Computed values

Calculations on a Ga atom (bonded to 4 O; to 5 O without the defect; 2.37 Å from the defect) at interstitial H (charge +1; as a hydroxyl; nearest metals Ga at 2.3 Å, Ga at 2.4 Å, Ga at 2.6 Å, Zn at 2.6 Å and Zn at 3.0 Å) in amorphous Ga-Zn oxide (Ga:Zn = 2:1) with r²SCAN (remark: such values missed their lab check; a learned potential made the glass) yield a quadrupole coupling C_Q of ⁷¹Ga of 13.7 MHz and a field-gradient asymmetry η of 0.56.
Calculations on a defect pair of yttrium substituting for aluminum and a nitrogen self-interstitial in AlN (charge +2, spin 1/2, about C1 symmetry, nucleus: Al with 4 N at 1.83 to 2.00 Å, 2.49 Å from the atom with the most spin) with HSE (remark: the isotropic part lacks core polarization) yield a principal ²⁷Al hyperfine value (smallest in size) of 15.6 MHz, a principal ²⁷Al hyperfine value (middle in size) of 16.1 MHz and a principal ²⁷Al hyperfine value (largest in size) of 29.6 MHz.
Calculations on the reaction Zr-O + CH3OH → Zr-OCH3 + H-O of one molecule with one Zr-O bond in amorphous phase of ZrO2 (bond length 2.18 Å, site chosen for a low product, attacked atom Zr (6 O), leaving atom O (4 Zr, at 100°, 103° and 106° to the bond)) with PBE0-D3(BJ) on r2SCAN+rVV10 geometries (remark: a learned potential made the glass; the attacked bond doesn't fully break) yield a calculated gap of the cell at Γ (at the transition state) of 5.95 eV and a calculated gap of the cell at Γ (in the product) of 5.75 eV.
With optB86b-vdW on r2SCAN geometries, we obtain for Sn migration by the vacancy mechanism in IrO2 (space group P42/mnm) (on Ir's site, paired with a vacancy of Ir) (remark: not checked against measurements; a structure wasn't relaxed in its final electronic state) a solute-vacancy binding energy (positive if they attract) of 0.03 eV.
Calculations on the reaction Ni(dmap)2* → Ni(CH3N(CH3)CH2C(CH3)O)(dmap)* + H* on Ni(111) (dmap: 1-dimethylamino-2-propoxide) with rev-vdW-DF2 yield a C-H distance in the transition state (breaking bond) of 1.68 Å, a magnitude of the transition state's imaginary frequency (rigid slab) of 881 cm-1, a net Bader charge on the adsorbate in the transition state of -0.25 e and a zero-point correction to the forward barrier of -0.19 eV.
Calculations on the reaction Ge-Se + NH3 → Ge-NH2 + H-Se of one molecule with one Ge-Se bond in amorphous phase of GeSe (one selected typical bond of 2.4 Å, first shell of 2 Se and 2 Ge around the attacked Ge and 2 Ge around the departing Se, whose bond angle is 96°) with transition-state theory on r2SCAN+rVV10 (remark: not checked against measurements; a learned potential made the glass; other bonds change too; may be several orders of magnitude too high; the highest of 2 saddles; rough, as the saddle's unstable mode wasn't resolved; the attacked bond doesn't fully break; no tunnelling or back reaction) yield a log10 of the rate per bond in s⁻¹ (in equilibrium with the gas at 1 bar, 25 °C) of -22.8.
With transition-state theory on RPBE//r2SCAN+rVV10, we obtain for the etch step (*N)2SiF2 + H2O(g) → (*N)SiF2(OH) + *NH (H2O breaking the Si-N back bond; once the site has reacted with 1 HF) on (10-10) surface of β-Si3N4 terminated by NH2 (4.5 nm⁻²) and NH (4.5 nm⁻²) (supercell cross-section 1.32 nm²) (remark: r2SCAN+rVV10 missed its lab check on barriers; a lower path may exist) a log10 of the rate of crossing the barrier in s⁻¹ (from the gas at 1 Torr, per free site, 250 °C) of -14.3, a log10 of the rate of crossing the barrier in s⁻¹ (from the gas at 1 Torr, per free site, 600 °C) of -7.8, a log10 of the rate constant of crossing the barrier in s⁻¹ (from the adsorbed state, 25 °C) of -20.3 and a log10 of the rate constant of crossing the barrier in s⁻¹ (from the adsorbed state, 250 °C) of -6.6.
With r2SCAN+rVV10, we obtain for the etch step *AlF + *O + HCl(g) → *AlF-Cl + *O-H (HCl splitting its H-Cl bond) on fluorinated α-Al2O3(1-102) with 8.2 terminal and 8.2 bridging F per nm² (at a site with one Al that starts bonded to O at 1.83, O at 1.85, O at 1.88, O at 1.94, O at 2.00 and F at 1.93 Å, 1.22 nm² cell) (remark: not checked against measurements; the surface is metastable, as it has a lower form) an adsorption energy before reaction (negative if bound) of -0.37 eV.
Calculations on a shorted capacitor of polar (Pca21) Hf0.5Zr0.5O2 (111) between Rh(111) electrodes (6 cation planes thick, ordered alloy, fcc Rh strained to fit the film, abrupt single-domain model, polarization counted from cubic fluorite, with 1/2 O added and 1/2 H added for each outermost cation at its top interface, polarized toward the top interface) with RPBE on r2SCAN+rVV10 geometries (remark: not checked against measurements; includes any change in the interface's reconstruction) yield an energy change from the stoichiometric interface (relative to O2 and H2 at 0 K, uncorrected) of -2.08 eV per OH added.
With HSE06+rVV10 on r2SCAN+rVV10 geometries, we obtain for one In atom on free-standing graphene with a single C vacancy, at 2% biaxial tension (remark: not checked against measurements; assumes that the spin changes freely) a barrier to pass through the sheet from where it lands of 2.44 eV.
Calculations on a defect pair of nitrogen substituting for oxygen and scandium substituting for hafnium in o-HfO2 (space group Pca21) (charge +1, spin 1/2, on the O site with 3 Hf at a mean 2.10 Å, about C1 symmetry, nucleus: Hf with 7 O at 2.09 to 2.29 Å, 3.08 Å from the atom with the most spin) with DD-PBE0 on HSE06 geometries (remark: the electron may be partly the host's own; the isotropic part lacks core polarization) yield an isotropic ¹⁷⁷Hf hyperfine coupling a of 26.7 MHz and an axial ¹⁷⁷Hf hyperfine coupling b (A∥ = a + 2b) of 2.50 MHz.
With r2SCAN+rVV10 + transition-state theory with a kT/h prefactor, we obtain for a Si dangling bond with two Ge back bonds and one Si back bond near the interface between a HfO2/SiO2 stack and Si0.75Ge0.25(001) strained to the Si lattice constant (0.6 Å into the Si0.75Ge0.25 from interface 4, the lower (001) face of Si0.75Ge0.25 against SiO2, total charge 0, reaction: Si-H + H2O → Si-OH + H2) (remark: one path at one site in one model; not checked against measurements) a log10 of the zero-point-corrected forward rate per second (at 125 °C) of -4.8, a log10 of the zero-point-corrected forward rate per second (at 400 °C) of 2.7, a log10 of the zero-point-corrected reverse rate per second (at 125 °C) of -8.8 and a log10 of the zero-point-corrected reverse rate per second (at 400 °C) of 0.3.
With rev-vdW-DF2, we obtain for an ordered monolayer of the carboxylic acid C3H6O2 (R-COOH → RCOO* + ½ H2, R = ethyl) on bare RuAl(110) (remark: this kind of calculation missed its lab check; r2SCAN+rVV10's magnetism here may be an artefact) a packing density with the lowest energy per molecule (out of 3.19, 3.99 and 5.32) of 5.32 molecules/nm².
Calculations on the platinum interstitial in ferroelectric LiTaO3 (space group R3c) with HSE (remark: a lower state may be missing; spin-orbit coupling matters here, and is left out; less sure for a partly filled d or f shell; a charge may not be stable; the host's gap is unsure; this method missed its lab check) yield a transition level above valence band (0/-1) of 4.91 eV, a transition level below conduction band (0/-1) of 0.52 eV, a transition level above valence band (-1/-2) of 4.99 eV and a transition level below conduction band (-1/-2) of 0.44 eV.
With r2SCAN molecular dynamics, we obtain for one impact of a neutral 50 eV Ar atom on p(2×1)-O/Mo(110) with O at 0.5 ML in 3-fold hollow sites (0° incidence (along the normal), aimed 0.1 Å from the top Mo atom, passing an O 1.1 Å above the top at 1.77 Å and another O 1.1 Å above the top at 1.78 Å, slab temperature 0 K) (remark: not checked against measurements; one trajectory, not a mean) a number of the slab's bonds left broken (between the atoms that remain, after relaxing) of 4 and a number of new bonds in the slab (between the atoms that remain, after relaxing) of 4.
With r²SCAN, we obtain for vacancy-mediated potassium diffusion in RuSi (space group Pm-3m) (on the Si sublattice, in a pair with one Si vacancy) (remark: not checked against measurements; may not be converged with the cell's size) a solute-vacancy binding energy (positive if they attract) of -0.45 eV.
With r2SCAN+rVV10, we obtain for a CuInP2S6-type monolayer of CuGaP2S6 in its polar form (the polar form is taken with its dipole pointing up, in an applied vertical field D/ε0, positive upward, atoms held fixed, steps are vacuum above minus below, without the applied field's own drop) (remark: not checked against measurements) an electrostatic potential step at -2 V/nm of -534.8 mV, an electrostatic potential step at -1 V/nm of -31.2 mV, an electrostatic potential step at -0.4 V/nm of 270.9 mV, an electrostatic potential step at 0 V/nm of 472.3 mV, an electrostatic potential step at 0.4 V/nm of 673.6 mV and an electrostatic potential step at 1 V/nm of 975.6 mV.
Calculations on Ru on Si sites of the (101) twin boundary in the C54 polymorph of TiSi2 (1.24 nm⁻² solute, setting a < b < c) with PBEsol + Landauer transport (remark: the same calculation in r2SCAN missed its lab check on pure metals' clean boundaries; may not be converged) yield a specific resistance added to the clean boundary's of 0.361 fΩ m², a specific resistance of 1.33 fΩ m², a mean electron reflection probability of 46.1 % and a Landauer conductance per area of 0.3464 ×10¹⁵ S/m².
Calculations on diffusion of the interstitial F along the (112)[1-10] symmetric tilt grain boundary in C11b WSi2 with GGA-PBEsol (remark: not checked against measurements) yield a migration barrier (along [1-10]) of 1.63 eV, a migration barrier (along [11-1]) of 1.76 eV, a migration barrier in the easiest direction minus the bulk's of 1.33 eV and a migration barrier in the easiest direction minus the bulk's, plus the segregation energy of -2.06 eV.
With ωB97M-V without VV10//ωB97X-D3(BJ), we obtain for gaseous Cr(C6H6)(CO)2 (name: (benzene)dicarbonylchromium) (remark: not checked against measurements; a ground state's spin is unsure) a mean static electronic polarizability of 19.4 Å³.
Calculations on the nitrogen interstitial in PtAl2 (space group Fm-3m) (lowest-energy site, N coordinated by 4 Al, host Pt atoms relaxed off their lattice sites) with r²SCAN yield a shortest N-Al distance of 1.97 Å and a distance of N from the nearest ideal Pt site (a vacated one) of 1.03 Å.
Calculations on the cleavage of the Ge–Ge bond in the Ge cluster model Ge(GeH3)(OH)2-GeH3 by aqueous HF2⁻ (4 extra explicit H2O, [etchant] = 1 M, associative pathway) with PBE0-D3(BJ)/SMD//B3LYP-D4 (remark: this method missed its lab check; ωB97M-V's barriers for Ge and SiGe are far above those from measured etch rates) yield a Gibbs energy barrier at 25 °C (largest rise from the reactants or any minimum reached first) of 113.0 kJ/mol and a log10 of the Eyring rate per bond in s⁻¹ (25 °C, 1 mol/L of etchant) of -7.0.
With transition-state theory on RPBE with PBEsol's prefactor, we obtain for one adsorbed F atom on an V(110) substrate (remark: the same calculation in r2SCAN+rVV10 missed its lab check on barriers; the program warned about an electronic state; the slab's magnetism may be an artefact) a rate per path of hopping in the easiest direction (25 °C) of 2.1e+10 s⁻¹, a rate per path of hopping in the easiest direction (100 °C) of 6.1e+10 s⁻¹ and a rate per path of hopping in the easiest direction (250 °C) of 2.1e+11 s⁻¹.
With ωB97M-V//ωB97X-D3(BJ), we obtain for the gas-phase reaction Ta(CH3O)5 + N2H4 → Ta(NH2NH)(CH3O)4 + CH3OH (remark: this method missed its lab check on activation energies; the saddle lies below the separated products) an activation enthalpy at 298 K (from separated reactants, singlet path) of 6.5 kJ/mol.
Calculations on an O atom (bonded to 2 In and 1 Ga; 3.75 Å from the defect) at interstitial H (charge -1; as a hydroxyl; nearest metals Zn at 2.6 Å, Ga at 2.7 Å, In at 2.7 Å, In at 2.7 Å and Zn at 3.1 Å) in amorphous multicomponent oxide with In, Ga and Zn cations in a mole ratio of 2:1:1 with r²SCAN (remark: such values missed their lab check; a learned potential made the glass; it may ionize in a larger cell; metals trap two of the electrons, and in HSE06 such forms are almost never as stable as charge +1) yield a quadrupole coupling C_Q of ¹⁷O of 4.92 MHz and a field-gradient asymmetry η of 0.06.
With rev-vdW-DF2//r2SCAN+rVV10, we obtain for the reaction N-H* + Hf(NEtMe)4 → N-Hf(NEtMe)3* + HNEtMe (first ligand exchange) on TiN(111) terminated by a full NH layer at the next N lattice sites (periodic surface cell, 0.93 nm²) (remark: not checked against measurements; includes a rearrangement after desorption) a desorption energy of the gaseous product of -0.68 eV.
Calculations on the reaction Al(CH3CH(CH2)CH3)3Br* + ZrBr3* → Al(CH3CH(CH2)CH3)2Br* + Zr(CH3CH(CH2)CH3)Br3* on Al-terminated D023-ZrAl3(110) with rev-vdW-DF2 yield a Al-C distance in the transition state (breaking bond) of 2.30 Å, a C-Zr distance in the transition state (forming bond) of 3.80 Å, a magnitude of the transition state's imaginary frequency (rigid slab) of 281 cm-1, a net Bader charge on the adsorbate in the transition state of -1.52 e and a zero-point correction to the forward barrier of 0.00 eV.
With HSE06 ΔSCF on r2SCAN+rVV10 geometries, we obtain for an O atom (bonded to S and Zn of the surface) of reacted O3 (split into HO2 (with H from the slab, on S) and HOS (with SH from the slab, on Zn)) on zinc-blende ZnS(110), with one H2S for each top Zn, a third of them split into SH and H (coverage 0.82 per nm²) (remark: its lab check passed, but had no case like this; the surface is metastable, as it has a lower form; other products may be lower) a core-level O 1s binding energy (from the vacuum level of the adsorbate-free surface, calibrated to one measured line) of 537.58 eV.
With HSE06 on r2SCAN geometries, we obtain for an H atom (neighbours Zn at 1.64 Å (which has 3 O), Zn at 1.73 Å (4 O); nearest O at 2.68 and 2.73 Å) at an O vacancy with one H 2.2 Å away (charge 0; as H on metal; the missing O was bonded to 4 Zn; the metals nearest to the vacant site are Zn at 1.5 Å, Zn at 2.3 Å, Zn at 2.9 Å, Zn at 3.1 Å and Zn at 3.2 Å) in amorphous multicomponent oxide with In, Ga and Zn cations in a mole ratio of 1:1:4 (remark: a learned potential made the glass; it may ionize in a larger cell; this form is never the stable one in HSE06) a net s spin on the atom (in its PAW sphere) of 0.004 electrons.
Calculations on C on Ga's site in luzonite Ga3AlAs4 (space group P-43m) (an ordered alloy) with HSE (remark: this method missed its lab check) yield a highest stable charge of 1 e and a lowest stable charge of -1 e.
Calculations on a defect pair of scandium substituting for silicon and the oxygen interstitial in 4H-SiC (4H polytype, charge 0, spin 1/2, on the quasi-cubic site of Si, about Cs symmetry, nucleus: O with 1 C at 1.36 Å, 1 Si at 1.66 Å and 1 Sc at 2.03 Å, part of the defect, 1.36 Å from the atom with the most spin) with HSE yield a net p spin on the atom (in its PAW sphere) of 0.048 electrons.
Calculations on SiH3/Si-terminated Mo3Si(110) with an O precoverage of 17.0 nm⁻² (cell cross-section 1.35 nm^2) with rev-vdW-DF2 (remark: the surface itself rearranges; the layer rearranges into a lower form than its reference; the layer has a lower arrangement that the search missed; the search may have missed a lower arrangement of the layer; may include a further rebuilding of the surface) yield a net Bader charge on the adsorbate of 0.50 e, a work function change on adsorption of -0.54 eV and a highest harmonic wavenumber of the adsorbate of 2195 cm-1.